1. anatase (titanium dioxide), Ni_Ti, charge +2, spin 1, about C2 symmetry, nucleus: Ni with 6 O at 1.84 to 1.86 Å, part of the defect, 1.84 Å from the atom with the most spin: DFT-HSE06 (remark: transition-metal guests' couplings missed their lab check; a lower, rearranged state exists) ⁶¹Ni isotropic hyperfine coupling constant a_iso 18.1 MHz, ⁶¹Ni anisotropic hyperfine interaction constant b (A_∥ = a + 2b) 3.35 MHz
2. C (space group Fd-3m), Ni on C's site, charge +1, spin 1/2, about C2v symmetry, nucleus: Ni with 4 C at 1.75 to 1.78 Å, part of the defect and with the most spin: DD-PBE0 on HSE06 geometries (remark: transition-metal guests' couplings missed their lab check; much of the isotropic part may be the PAW potential's error; the orbital term is left out, and may be large) ⁶¹Ni isotropic hyperfine coupling constant a_iso 5.81 MHz
3. sapphire (alumina), Ni_i, charge +2, spin 1, about S6 symmetry, nucleus: Ni with 6 O at 1.97 Å and 2 Al at 2.24 Å, part of the defect and with the most spin: DFT-HSE06 (remark: transition-metal guests' couplings missed their lab check; much of the isotropic part may be the PAW potential's error; the orbital term is left out, and may be large) ⁶¹Ni isotropic hyperfine coupling constant a_iso 74.7 MHz